- Ge2NbSi2W [No. 12], (100) slab, film thickness 4.1 Å: PET-MAD-S 1.6 (machine-learned potential) surface energy per unit area 1.51 J/m^2
- As2GaIn3Sb2 [No. 8]: r2SCAN formation enthalpy -0.30 eV/atom
- ClMg2P [No. 187], (11-20) slab, film thickness 11.2 Å: HSE06@PBE ionization potential (IP) 5.43 eV
- AuPt7 [No. 225], palladium incorporated on the platinum sublattice (Pd_Pt) (next to 2 Au and 10 Pt), x_Pd = 14.3%: r2SCAN (remark: doubtful) DOS within ~0.4 eV of E_F 1.261 states/eV per atom
- CGeSi [No. 44], (010) slab, film thickness 5.1 Å: PBE+D3(BJ) electron work function 5.07 eV
- Al2AsGa2P3 [No. 6], neutral aluminum-on-gallium antisite defect (Al_Ga) (site 4 of 4), vs. pure elements, 32 atoms/cell: PBE+D3 (remark: doubtful: it includes the strain energy of another functional's geometry) E_f -0.34 eV
- Cd6S3SeTe2 [P3m1], In substituting for Cd (site 6 of 6), 1 in 18: PBEsol cell length a 4.321 Å, relative change in mean atomic volume 1.038 %
- Cl6GaTi, neutral chlorine-on-gallium antisite defect (Cl_Ga) in a sheet, supercell of 32 atoms: r2SCAN (remark: doubtful: the cell isn't fully relaxed) electron work function 5.78 eV